First-principles data

Calculations on Ba₃In₂O₅Te (space group No. 123) with HSE06 yield a calculated energy gap of 0.68 eV.
Calculations on BiSb₃Te₆ (space group No. 11) with PET-MAD-S 1.6 (machine-learned potential) yield a lowest Γ-point phonon frequency excluding acoustic modes (imaginary reported as negative) of 21.54 1/cm.
With HSE06, we obtain for the (100) facet of ZrAl₂Si (space group No. 139) (slab thickness = 9.6 Å) a DOS near E_F (about ±0.2 eV) of 0.230 states/eV per atom.
With SevenNet-l3i5 (machine-learned potential), we obtain for BaI₄ (space group No. 2) a Voigt–Reuss–Hill shear modulus of 3.39 GPa, a Hill Young's modulus E_H of 9.03 GPa, an isotropic Poisson ratio (VRH) of 0.334, a speed of sound (longitudinal, polycrystalline) of 1.818 km s⁻¹, a transverse sound velocity v_t of the polycrystalline aggregate of 0.907 km s⁻¹ and an elastic Debye temperature θ_D of 81.16 K.
With HISS, we obtain for a neutral C interstitial in Ca2HfPt4Ga3 (space group P-4m2) (30-atom cell) a DOS near E_F (about ±0.4 eV) of 0.284 states/eV per atom.
Calculations on the (001) surface of Cs4RuO4 (space group I4/m) (8.8 Å film) with r2SCAN (remark: not the ground state) yield a calculated energy gap of 0.68 eV.
Calculations on Zr₄AsSe₅ (space group No. 12) with r2SCAN yield a mean interatomic distance between selenium and its 3 nearest neighbouring atoms of 2.724 Å.
Calculations on ZnAt₂ (space group No. 122) with HSE06 yield a calculated largest eigenvalue gap in the neighborhood of the Fermi level of 2.901 eV and a calculated highest occupied to lowest unoccupied eigenvalue gap of 2.901 eV.
Calculations on the (001) facet of B-Ta₂O₅ (slab thickness = 8.0 Å) with HSE06 yield an ionization potential of 9.46 eV.
With r2SCAN, we obtain for Zn replacing Cr (Zn_Cr) (site 1 of 2) in ScVCr₂O₆ (space group No. 146) (1-in-8 replacement) (remark: doubtful) an energy of substitution of 1.85 eV.
With BEEF-vdW, we obtain for a (101̄1) slab of Nb₆Ni₇ (thickness ≈ 8 Å, Ta substituted for the outermost Nb) a DOS near E_F (about ±0.2 eV) of 1.148 states/eV per atom.
Calculations on the (001) facet of ScSe₂ (space group No. 12) (slab thickness = 10.4 Å) with PBEsol yield a conduction band minimum below the vacuum level of 4.31 eV.